First-principles data

Within DD-RSH-CAM, Fe on Ba's site in rhombohedral BaTiO3 (space group R3m) (remark: this method missed its lab check on levels) is found to have a no-phonon line energy for hole trapping by the defect in charge state 0 of 2.87 eV, a reorganization energy for hole capture by the q = 0 defect of 1.12 eV, an average vibrational quantum for hole capture by a center of charge 0 of 65 meV, a Huang–Rhys factor S (lower bound, hole capture, q = 0) of 17.2, a classical barrier for nonradiative hole capture in charge state 0 of 0.69 eV and an emission peak energy for radiative hole capture in charge state 0 of 1.75 eV.
Ir(Hf) in orthorhombic hafnia (space group Pca21) was studied in r²SCAN with HSE06 band edges, where its E_ZPL (electron capture, initial charge 0) equals 3.46 eV, its reorganization energy for electron capture by the q = 0 defect equals 0.90 eV, its average vibrational quantum for electron capture by a centre of charge 0 equals 66 meV, its Huang–Rhys factor (lower bound) for electron capture in the 0 charge state equals 13.8, its classical barrier for electron capture by multiphonon emission at a center of charge 0 equals 1.81 eV and its spectral width of the emission at room temperature (e⁻ capture, initial q = 0) equals 0.62 eV.
Within DD-RSH-CAM, Ga(Si) in alpha-silicon nitride (space group P31c) (6c Wyckoff site, 4 N neighbors, mean distance 1.73 Å) (remark: a lower state may be missing; this method missed its lab check on levels) is found to have an E_ZPL (electron capture, initial charge 0) of 5.80 eV, a reorganization energy for electron capture by the q = 0 defect of 0.97 eV, an average vibrational quantum for electron capture by a centre of charge 0 of 86 meV, a Huang–Rhys factor (lower bound) for electron capture in the 0 charge state of 11.2, a classical barrier for electron capture by multiphonon emission at a center of charge 0 of 6.07 eV and a PL peak position for radiative electron capture by the 0 charge state of 4.84 eV.
Re(Zr) in orthorhombic zirconium dioxide (space group Pca21) was studied in r²SCAN with HSE06 band edges, where its no-phonon line energy for hole trapping by the defect in charge state 0 equals 3.11 eV, its reorganization energy for hole capture by the q = 0 defect equals 1.17 eV, its average vibrational quantum for hole capture by a center of charge 0 equals 59 meV, its Huang–Rhys factor S (lower bound, hole capture, q = 0) equals 19.9, its classical barrier for nonradiative hole capture in charge state 0 equals 0.80 eV and its emission FWHM at room temperature for hole capture in charge state 0 equals 0.69 eV.
Au(i) in cubic carbon (space group Fd-3m) was studied in DD-RSH-CAM (remark: a lower state may be missing; not converged with the cell's size; a charge may not be stable; the guest may have taken a host atom's site; this method missed its lab check on levels), where its no-phonon line energy for hole trapping by the defect in charge state 0 equals 3.29 eV, its reorganization energy for hole capture by the q = 0 defect equals 1.73 eV, its average vibrational quantum for hole capture by a center of charge 0 equals 42 meV, its Huang–Rhys factor S (lower bound, hole capture, q = 0) equals 40.9, its classical barrier for nonradiative hole capture in charge state 0 equals 0.35 eV and its emission peak energy for radiative hole capture in charge state 0 equals 1.56 eV.
Within r²SCAN+rVV10 with HSE06 band edges, Ni(Mo) in 2H-molybdenum disulphide (remark: a lower state may be missing; this method missed its lab check on levels) is found to have an E_ZPL (electron capture, initial charge 0) of 0.87 eV, a reorganization energy for electron capture by the q = 0 defect of 0.06 eV and a spectral width of the emission at room temperature (e⁻ capture, initial q = 0) of 0.13 eV.